Computed values

Task: estimate the MS-B86bl result for the neutral Ti vacancy in tetragonal Ti2MoAl (P4/mmm, #123) (supercell size: 32 atoms).
Answer: DOS within ~0.4 eV of EF 0.786 states/eV per atom

Q: What does DFT-r2SCAN give for a (10-11) slab of PtAg2 (slab thickness ca. 11 Å, Miller indices {511} referred to the underlying cubic lattice)?
A: The DOS within ~0.2 eV of EF is 0.364 states/eV per atom.

Q: What does DFT-r2SCAN give for monoclinic Ca2ScCu9(100) (C2/m, #12) (thickness t = 12.2 Å)?
A: The E_surf is 1.08 J m⁻².

Q: What does DFT-r2SCAN give for Sn substituting for Mg (next to 3 Ga, 2 Mg and 3 Zn) in Mg10Zn3Ga3 (P-62m) (1 in 20) (remark: doubtful)?
A: The DOS within ~0.4 eV of EF is 0.314 states/eV per atom.

Q: What does DFT-r2SCAN give for tetragonal Cd3Se2Te (I-4m2, #119)?
A: The a-axis length is 4.450 Å, the c-axis length is 18.74 Å, the density ρ is 5.573 g/cc, the mean NN distance is 2.697 Å and the mean Te–neighbor distance (4 nearest neighbors) is 2.810 Å.

Task: estimate the DFT-r2SCAN result for the neutral Ta vacancy (site 1 of 5) in tetragonal Ta14WMo (P4/mmm, #123) (supercell size: 32 atoms).
Answer: average displacement of first-nearest-neighbor atoms away from the defect site -0.142 Å and largest host-atom relaxation distance 0.143 Å

Task: estimate the GAM result for rhombohedral FeCo4Ni3(11-20) (R3m, #160) (thickness t = 4.9 Å).
Answer: DOS within ~0.2 eV of EF 1.243 states/eV per atom, spin polarisation in the vicinity of the Fermi level -78.61 % and max. atomic spin moment ms 3.057 μ_B

Task: estimate the HSE12s result for the (11-20) surface of FrLuSe2 (R-3m) (4.1 Å film).
Answer: E_vac − E_CBM 2.12 eV

Q: What does DFT-PBEsol give for the neutral P vacancy (site 2 of 4) in trigonal In3Al3P4As2 (P3m1, #156) (36-site supercell, all Δμ = 0 relative to the elemental phases)?
A: The energy of formation is 3.51 eV.

Task: estimate the TASK result for an I substitutional on S in 1T-tantalum disulphide (12.5% I substitution).
Answer: DOS within ~0.4 eV of EF 0.474 states/eV per atom

Task: estimate the optB88-vdW result for a Fe substitutional on Li (3-fold site) in anticotunnite dilithium oxide (1 out of 16).
Answer: substitution energy E_sub 4.50 eV

Task: estimate the DFT-r2SCAN result for the neutral Sr vacancy (site 2 of 2) in hexagonal SrAs (P-6m2, #187) (supercell size: 32 atoms).
Answer: average displacement of first-nearest-neighbor atoms away from the defect site 0.102 Å and largest host-atom relaxation distance 0.131 Å

Q: What does TASK give for the (100) surface of Cd4HgS5 (Imm2) (8.3 Å film)?
A: The E_vac − E_CBM is 3.58 eV.

Task: estimate the AM05 result for a neutral C interstitial in tetragonal NiCu6Zn (P4/mmm, #123) (supercell size: 32 atoms).
Answer: DOS within ~0.4 eV of EF 0.343 states/eV per atom

Q: What does HSEsol give for monoclinic Cs5H4Br(100) (C2/m, #12) (thickness t = 13.2 Å)?
A: The ionization potential (IP) is 3.60 eV.

Q: What does BLYP give for a neutral Mg interstitial in monoclinic Mg2Cd5ZnS8 (Cm, #8) (32-site supercell, all Δμ = 0 relative to the elemental phases) (remark: doubtful: it includes the strain energy of another functional's geometry)?
A: The energy of formation is 1.80 eV.